DFT results

Task: estimate the PET-OMat-S (machine-learned potential) result for Cu2InGaO4 in P-3m1 (+0.8% biaxial strain in the (10-10) plane).
Answer: energy relative to the unstrained cell 1.322 meV/atom and mean in-plane stress, positive in tension 2.073 GPa

Task: estimate the DFT-LDA result for orthorhombic ordered Zr₀.₅Ti₀.₅GeS₄ in Immm, no. 71.
Answer: calculated band gap 0.00 eV

Task: estimate the DFT (r2SCAN) result for tetragonal Cs₂SiCl₂F₄ in I4/mmm, no. 139 (+1% (110) biaxial strain, out-of-plane dimension fixed).
Answer: mean distance to the nearest neighbour 2.182 Å, shortest distance from Si to its first shell of neighbours 1.684 Å and longest distance from Si to its first shell of neighbours 1.686 Å

Q: What does DFT (PBEsol) give for orthorhombic La₂TiO₅ (+2% (010) biaxial strain, out-of-plane dimension fixed)?
A: The energy relative to the unstrained cell is 9.173 meV/atom and the mean in-plane stress, positive in tension is 4.716 GPa.

Q: What does rigid-ion Morse (force field) give for tetragonal ordered Sr₀.₅Ca₀.₅SnO₃ in P4/mmm, no. 123?
A: The shear modulus (Hill average) is 92.54 GPa, the Young's modulus (Hill average) is 232.0 GPa, the elastic constant C11 is 299.9 GPa, the elastic constant C12 is 86.69 GPa, the elastic constant C13 is 84.96 GPa and the elastic constant C33 is 300.6 GPa.

Q: What does PET-OMat-S (machine-learned potential) give for LaRh3B in Pm-3m (at 4 GPa)?
A: The shear modulus (Hill average) is 81.10 GPa, the Young's modulus (Hill average) is 212.1 GPa, the elastic constant C11 is 318.9 GPa, the elastic constant C12 is 116.1 GPa, the elastic constant C44 is 69.80 GPa and the Poisson's ratio (Hill average) is 0.308.

Task: estimate the DFT (PBEsol) result for tetragonal ordered AlP₀.₂₅As₀.₅Sb₀.₂₅ in I4̄2m, no. 121 (remark: without LO-TO splitting).
Answer: highest zone-center phonon frequency 408 cm-1

Task: estimate the DFT (PBEsol) result for rhombohedral InAlO₃ in R3c, no. 161.
Answer: elastic constant C13 92.29 GPa, elastic constant C33 252.3 GPa, elastic constant C44 92.94 GPa, Poisson's ratio (Hill average) 0.264, longitudinal speed of sound in a polycrystal 7.155 km/s and transverse speed of sound in a polycrystal 4.050 km/s